DFT results

We ran WC on Bi substituting for Ti in HfTiO4 (space group I-4m2) (1 in 5) and found that its total magnetization of the cell is 1 μB and its maximum site-projected spin moment is 0.156 μB.

We ran DFT-LDA on the neutral Al_As defect (site 6 of 7) in Al8As7Sb (space group Pm) (32-atom host supercell) (remark: doubtful) and found that its total magnetization of the cell is 0.269 μB and its maximum site-projected spin moment is 0.021 μB.